Calculated properties

compound	space group	case	method	remark	result
MgCdSSe	P3m1	-	r2SCAN+rVV10	-	cell volume per atom 26 A^3/atom
TaFeGe	P6̄2m	Al-for-Ge substitution (next to 6 Fe and 3 Ta), Al doping level: 16.7%	PBEsol+DMFT	doubtful: the result may owe much to the strain of another method's geometry	maximum PM-phase persistent d-shell moment 1.316 μB; largest instantaneous d-electron local moment 2.037 μB